r2SCAN+U gives monoclinic BaCaNiF<sub>7</sub> (P2<sub>1</sub>/c, No. 14) an average volume per atom of 13.9 Å^3/atom.
DFT-r2SCAN gives tetragonal Sr<sub>2</sub>Mg<sub>3</sub>GaSn<sub>4</sub> (P-4m2, No. 115) an average volume per atom of 27.6 Å^3/atom.
DFT-r2SCAN predicts that trigonal Rb<sub>3</sub>MgCd<sub>2</sub>F<sub>9</sub> (P-3m1, No. 164) has an average volume per atom of 15.7 Å^3/atom.
r2SCAN+rVV10 predicts that Mn9Te8 (P1) has an average volume per atom of 24.6 Å^3/atom.
DFT-r2SCAN gives LiOsWO6 (P42nm) an average volume per atom of 10.9 Å^3/atom.
DFT-r2SCAN predicts that hexagonal Ni<sub>7</sub>Ga<sub>2</sub>Ge<sub>2</sub> (P-6m2, No. 187) has an average volume per atom of 12.1 Å^3/atom.
DFT-r2SCAN gives monoclinic Fe<sub>3</sub>Pd<sub>6</sub>Cu<sub>2</sub> (C2/m, No. 12) an average volume per atom of 13.7 Å^3/atom.
DFT-r2SCAN gives orthorhombic MgRh<sub>2</sub>Pt (Imma, No. 74) an average volume per atom of 14.5 Å^3/atom.
DFT-r2SCAN gives Mo2CoNi (Pmmm) an average volume per atom of 13.0 Å^3/atom.
DFT-r2SCAN predicts that hexagonal GaTi<sub>4</sub>N<sub>2</sub>S (P-6m2, No. 187) has an average volume per atom of 12.5 Å^3/atom.
r2SCAN+U gives Ca2YWO6 (C2/m) an average volume per atom of 13.2 Å^3/atom.
DFT-r2SCAN gives cubic Y<sub>3</sub>AlN (Pm-3m, No. 221) an average volume per atom of 21.7 Å^3/atom.
DFT-r2SCAN predicts that monoclinic Ag<sub>3</sub>Cd<sub>2</sub>RuO<sub>6</sub> (C2/m, No. 12) has an average volume per atom of 14.6 Å^3/atom.
r2SCAN+rVV10 predicts that InTiTe2 (R3m) has an average volume per atom of 27.5 Å^3/atom.
DFT-r2SCAN predicts that orthorhombic Y<sub>3</sub>Sc<sub>2</sub>Mg<sub>2</sub> (Cmmm, No. 65) has an average volume per atom of 28.1 Å^3/atom.
DFT-r2SCAN predicts that monoclinic Mo<sub>4</sub>Cr<sub>2</sub>Zn<sub>3</sub>C<sub>3</sub> (C2/c, No. 15) has an average volume per atom of 12.6 Å^3/atom.